Calculated properties

amorphous HfO2 with 6.7 OH/nm², diethyl sulfide adsorbed, cell footprint 1.19 nm² by transition-state theory on rev-vdW-DF2//r2SCAN+rVV10 (remark: not checked against measurements; one patch of a glass that a learned potential made) → Arrhenius activation energy of molecular desorption (250 °C) 0.92 eV, log10 of the rate constant of molecular desorption in s⁻¹ (150 °C) 5.9, log10 of the rate constant of molecular desorption in s⁻¹ (250 °C) 8.0, log10 of the rate constant of molecular desorption in s⁻¹ (350 °C) 9.4, log10 of the rate constant of molecular desorption in s⁻¹ (450 °C) 10.4
quartz (silica) (space group P3_221, no. 154), Si-site C paired with Si-site Sn, charge +1, spin 1/2, about C1 symmetry, nucleus: Sn with 4 O at 1.88 to 1.99 Å, part of the defect, 3.41 Å from the atom with the most spin by hybrid DFT (HSE06) (remark: the isotropic part lacks core polarization) → principal ¹¹⁹Sn hyperfine value (smallest in size) -0.83 MHz, principal ¹¹⁹Sn hyperfine value (middle in size) -0.86 MHz, principal ¹¹⁹Sn hyperfine value (largest in size) -2.82 MHz
niobium monocarbide (space group Fm-3m, no. 225), interstitial H diffusion, H2 pressure of 1 bar, dilute-solution approximation, neglecting tunneling and compound formation by RPBE + harmonic transition-state theory on rescaled r2SCAN geometries and vibrations (remark: not checked against measurements; the defect's cell may have distorted, which slightly raises its energy; the barrier differs much at the rougher settings that chose the path) → log10 of the permeability in atoms/(m s) (100 °C) -14.7, log10 of the permeability in atoms/(m s) (400 °C) 0.6, log10 of the permeability in atoms/(m s) (800 °C) 7.8
amorphous mixed oxide of indium, gallium and zinc in the atomic proportions 5:1:3, O atom (of a hydroxyl; neighbours Zn at 2.02 Å (which has 4 O), In at 2.30 Å (5 O), In at 2.55 Å (6 O); H at 0.975 Å; 0.97 Å from the defect) at interstitial H (charge -1; as a hydroxyl; nearest metals Zn at 2.6 Å, In at 2.6 Å, Zn at 3.0 Å, In at 3.0 Å and In at 3.2 Å) by r2SCAN ΔSCF (remark: a learned potential made the glass; it may ionize in a larger cell; metals trap two of the electrons, and in HSE06 such forms are almost never as stable as charge +1; includes a lasting rearrangement of the glass; without the cell's charged background, about 0.2 eV higher per unit of positive charge) → core-level O 1s binding-energy shift (relative to its element's mean in the defect-free film) 0.66 eV
α-aluminum oxide (space group R-3c, no. 167), Al-site Sb, neutral charge state by DFT (PBEsol) → on-site force constant of Sb (softest direction) 15.8 eV/Å², on-site force constant of Sb (intermediate direction) 23.7 eV/Å², on-site force constant of Sb (stiffest direction) 23.7 eV/Å²
beta-silicon carbide, Si-site K by DD-RSH-CAM → zero phonon line (hole capture at charge 0) 1.54 eV, relaxation energy (hole capture at charge 0) 0.16 eV, emission peak if radiative (hole capture at charge 0) 1.37 eV, emission width at 300 K (hole capture at charge 0) 0.22 eV
amorphous mixed oxide of indium, gallium and zinc in the atomic proportions 1:4:1, O atom (bonded to 1 In and 2 Ga; 3.56 Å from the defect) at an O vacancy holding two H (charge +2; as one H on metal and a hydroxyl; the missing O was bonded to 3 Ga; nearest metals Ga at 1.8 Å, Ga at 2.4 Å, Ga at 2.8 Å, Ga at 2.9 Å and Ga at 3.1 Å) by HSE06 on r2SCAN geometries (remark: such values missed their lab check; a learned potential made the glass) → quadrupole coupling C_Q of ¹⁷O 3.75 MHz
scandium trialuminide (space group Pm-3m, no. 221), V_Sc–S complex, S coordination: 4 Al + 1 Sc by RPBE on rescaled r2SCAN geometries (remark: not checked against measurements) → binding energy of interstitial S to the vacancy (positive if they attract, without zero-point energy) 1.71 eV, binding energy of interstitial S to the vacancy (positive if they attract, with zero-point energy from r2SCAN) 1.71 eV
pristine Cu(111), reaction AlMe2(OiPr) → AlMe(OiPr)* + Me* (AlMe2(OiPr) = isopropoxodimethylaluminium) at a full inhibitor layer of butanethiol (bound by BuSH → C4H9S* + ½ H2; 6.1 per nm²), cell footprint 1.48 nm² by optB88-vdW//r2SCAN+rVV10 (remark: not checked against measurements; from a constrained structure, not a true saddle; the inhibitors move aside, over an unknown barrier) → transition-state energy (relative to the separated reactants) 4.31 eV, activation barrier (from the adsorbed state) 4.85 eV, shift of the transition-state energy by the inhibitor (inhibited less uninhibited surface, each at its best site) 5.10 eV
gaseous Ru(NMe2)2, name: bis(dimethylamido)ruthenium by B2GP-PLYP-D3(BJ)//ωB97X-D3(BJ) (remark: the singlet is spin-contaminated, so the true gap is probably about twice this) → electronic energy of the singlet relative to the triplet 0.25 eV
gas-phase dissociation SnH3(OiPr)⁺ → SnH2(OiPr) + H⁺ by ωB97M-V//ωB97X-D3(BJ) (remark: not checked against measurements) → dissociation energy at 0 K 7.70 eV
gas-phase dissociative ionization e⁻ + Si(nBu)F2 → Si(nBu)F + F⁺ + 2 e⁻ by r2SCAN-D4//ωB97X-D3(BJ) (remark: not checked against measurements) → thermochemical threshold energy at 0 K 23.00 eV
pristine Ru(0001), reaction Ru(PhEt)(Et-chd) → Ru(PhEt)* + Et-chd* (Ru(PhEt)(Et-chd) = (1-ethyl-1,4-cyclohexadiene)(ethylbenzene)ruthenium) at a full inhibitor layer of acetic acid (bound by AcOH → C2H3O2* + ½ H2; 7.6 per nm²), surface cell area 1.57 nm², p = 10 Pa by transition-state theory on rev-vdW-DF2//r2SCAN+rVV10 (remark: not checked against measurements; a structure isn't fully relaxed; a surface atom is drawn up, over an unknown barrier; from a constrained structure, not a true saddle; its electronic state is in doubt; with estimated vibrations) → log10 of the rate constant of the reaction from the adsorbed state in s⁻¹ (250 °C) -46.5
vapor-phase oxidative addition (OA) step IrH(CO)3 + HCl → IrH2Cl(CO)3 by ωB97X-D3(BJ) → Hirshfeld charge on the Ir in the product 0.06 e
substitutional lanthanum on the hafnium site in a monoclinic HfO2(010) capacitor with two W(110) electrodes and 5.6 extra oxygen atoms per square nanometer, distance 2.7 Å to the electrode's outermost atomic plane, interface 1, bonds to 6 O, 9.4×10¹³ cm⁻² by DFT (PBEsol) (remark: one site in one model; not checked against measurements) → formation energy at the electrode's Fermi level (against double hcp La and hcp Hf) 0.41 eV
B-tantala, Ta-site Ag by DD-RSH-CAM → distance from the Ag atom to its nearest neighbour, O (charge -2) 2.03 Å, displacement of the Ag atom from the lattice site (charge -2) 0.10 Å, distance from the Ag atom to its nearest neighbour, O (charge -3) 2.04 Å, displacement of the Ag atom from the lattice site (charge -3) 0.09 Å, distance from the Ag atom to its nearest neighbour, O (charge -4) 2.21 Å, displacement of the Ag atom from the lattice site (charge -4) 0.12 Å
wurtzite Al0.75Sc0.25N with Be on 8.33% of the cation sites and O on 8.33% of the anion sites, zero external stress, random alloy modelled by one Al32Sc12Be4N44O4 SQS by DFT (PBEsol) → static permittivity perpendicular to c (at fixed strain) 9.53, static permittivity along c (at fixed strain) 12.93
H-terminated Si0.5Ge0.5(001)-(2×1) apart from the reaction site, pseudomorphically strained to Si (−2.0%), reaction SiH2Cl2(g) → SiH2Cl* + Cl* (dissociative adsorption) at the two atoms of one dimer (bare Si and bare Si), cell cross-section 2.36 nm² parallel to the surface by transition-state theory on rev-vdW-DF2//r2SCAN+rVV10 (remark: r2SCAN+rVV10 missed its lab check on barriers; one random arrangement of the alloy) → log10 of the rate of crossing the barrier in s⁻¹ (from the gas at 1 Torr, per free site, 400 °C) 2.5, log10 of the rate of crossing the barrier in s⁻¹ (from the gas at 1 Torr, per free site, 600 °C) 2.2, log10 of the rate of crossing the barrier in s⁻¹ (from the gas at 1 Torr, per free site, 800 °C) 2.1, log10 of the rate of crossing the barrier in s⁻¹ (from the gas at 1 Torr, per free site, 1000 °C) 2.1, log10 of the rate constant of crossing the barrier in s⁻¹ (from the adsorbed state, 400 °C) 10.9, log10 of the rate constant of crossing the barrier in s⁻¹ (from the adsorbed state, 600 °C) 11.1
atomic Si on the ferromagnetic Co(0001) surface, Si coverage 2.1 atoms/nm², lowest-energy site by RPBE on rescaled rev-vdW-DF2 geometries (remark: the same calculation in rev-vdW-DF2 missed its lab check on pure metals) → adsorption energy (Si taken from solid Si, negative if exothermic) -0.19 eV
CH3C(CH3)N* → CH3C(CH2)N* + H* on Ni/Si-terminated NiSi(111) by harmonic transition-state theory on rev-vdW-DF2 (remark: this method missed its lab check on barriers) → log10 of the forward rate constant in s⁻¹ (200 °C) 5.1, log10 of the forward rate constant in s⁻¹ (300 °C) 6.6, log10 of the forward rate constant in s⁻¹ (400 °C) 7.6, log10 of the backward rate constant in s⁻¹ (300 °C, per site at unit coverages) 1.9
free-standing cubic (P-43m) ZrO2(111) slab with 3 cation layers, bare surfaces, constrained to its original symmetry by one-shot HSE06 on r2SCAN+rVV10 orbitals and geometries (remark: not checked against measurements) → energy of the crystal that it was cut from relative to the bulk monoclinic (P21/c) phase 126.6 meV per cation
the gas-phase reaction HfCp2Cl2 + H2O → HfCp2Cl(OH) + HCl by transition-state theory on ωB97M(2)//PBE0-D3(BJ) (remark: not checked against measurements; the saddle lies below the separated products; the barrier from the reactants' complex may be much higher) → log10 of the rate per molecule in s⁻¹ under 100 Pa of the co-reactant (200 °C) -1.7, log10 of the rate per molecule in s⁻¹ under 100 Pa of the co-reactant (300 °C) -1.0, log10 of the rate per molecule in s⁻¹ under 100 Pa of the co-reactant (400 °C) -0.6
silicon-I, substitutional Al atom paired with the C interstitial, charge -1, Cs symmetry, local vibrational mode: the highest of 3 by DFT (r2SCAN) → isotope shift of the harmonic wavenumber (¹³C in place of ¹²C at the defect's C) -35.9 cm-1
Na–Ba pair (neutral atoms, isolated), lowest electronic state found, unrestricted calculation by scalar-relativistic CCSD(T) (remark: unlike r2SCAN's) → net number of unpaired spins (0.9 Å apart) 1
bare AlN(10-10), band of the Al-N stretch of N bonded to Al and two C (mixed with the motion of the slab's own bonds; one mode per cell) at the reacting site after the step SiMe3(NMe2) → SiMe3* + NMe2*, cell covering 0.9 square nanometres by DFT (PBEsol) (remark: the product may have lower forms) → harmonic wavenumber 618 cm-1
monoclinic P21/c HfO2 with 12.5% cation-site Al doping and 3.12% of O sites vacant for charge compensation, 0% biaxial strain relative to the polar phase's (111) plane, lowest-energy orientation for this phase, one Hf28Al4O62 SQS cell by r2SCAN+rVV10 (remark: not checked against measurements) → shortest edge of the pseudocubic cell 5.035 Å, middle edge of the pseudocubic cell 5.112 Å, longest edge of the pseudocubic cell 5.361 Å
W_6 on clean Ta-terminated θ-TaN(0001), lowest-energy flat-lying configuration by DFT (PBEsol) → shortest W-W distance within the cluster 2.35 Å, shortest distance to a surface Ta atom 2.57 Å, net Bader charge on the cluster -1.94 e, net Hirshfeld spin moment on the cluster 0.0 μB, adhesion energy against the free cluster frozen in this shape (positive if bound) 23.74 eV
sublimation Al2(C7H8NO)2(Me)4(s) → Al2(C7H8NO)2(Me)4(g) (C7H8NO has SMILES CC([O-])c1ccccn1), molecular solid in P2/c, primitive cell of 2 formula units, assumed to pack like the corresponding gallium compound by r2SCAN+rVV10//rev-vdW-DF2 (remark: the same calculation in rev-vdW-DF2 missed its lab check on differences between like compounds) → static sublimation energy (no vibrations) 166.2 kJ/mol, sublimation enthalpy at 298 K (estimated as the static energy minus 2RT) 161.2 kJ/mol
the gas-phase reaction SiH3OCH3 → SiHOCH3 + H2 by transition-state theory on PBE0-D3(BJ) with Lindemann falloff (remark: the same calculation in ωB97M-V missed its lab check on main-group rates) → log10 of the rate constant in s⁻¹ (300 °C, in 100 Pa of N2) -9.6
IrPdB (space group Fdd2, no. 43), r2SCAN-optimized geometry with lattice parameters c < a < b by DFT (PBEsol) → product ρλ of resistivity and mean free path (constant mean free path, along a) 14.3 ×10⁻¹⁶ Ω m², product ρλ of resistivity and mean free path (constant mean free path, along b) 24.8 ×10⁻¹⁶ Ω m², product ρλ of resistivity and mean free path (constant mean free path, along c) 14.1 ×10⁻¹⁶ Ω m², product ρλ of resistivity and mean free path (constant mean free path, from the conductivity's mean over directions) 16.5 ×10⁻¹⁶ Ω m²
amorphous InGaZnO4 (cooled at 3 K/ps), Zn atom (bonded to 4 O; 3.72 Å from the defect) at an O vacancy holding one H (charge -1; as H on metal; the missing O was bonded to 1 In, 1 Ga and 1 Zn; nearest metals In at 1.7 Å, Ga at 1.8 Å, Zn at 2.1 Å, Zn at 2.8 Å and Ga at 3.1 Å) by LAK on r2SCAN geometries (remark: such values missed their lab check; a learned potential made the glass; metals trap two of the electrons, and in HSE06 such forms are almost never as stable as charge +1) → quadrupole coupling C_Q of ⁶⁷Zn 17.2 MHz
In2O3 (amorphous), O atom (bonded to 4 In; 3.14 Å from the defect) at an O vacancy (charge 0; the missing O was bonded to 4 In; nearest metals In at 2.0 Å, In at 2.0 Å, In at 2.4 Å, In at 2.7 Å and In at 4.0 Å) by HSE06 on r2SCAN geometries (remark: such values missed their lab check; a learned potential made the glass; it may ionize in a larger cell) → quadrupole coupling C_Q of ¹⁷O 0.94 MHz